Simulation summary

| Formula | Space group | Theory | Shear modulus (Hill average) [GPa] | Young's modulus (Hill average) [GPa] | Elastic constant C11 [GPa] | Elastic constant C12 [GPa] | Elastic constant C13 [GPa] | Elastic constant C33 [GPa] | observed |
|---|---|---|---|---|---|---|---|---|---|
| wurtzite InP | P63mc | PET-OMAD-S (machine-learned potential) | 30.12 | 78.01 | 106.1 | 47.44 | 36.36 | 118.1 | InP (F-43m): shear modulus = 34 GPa, Young's modulus = 89 GPa |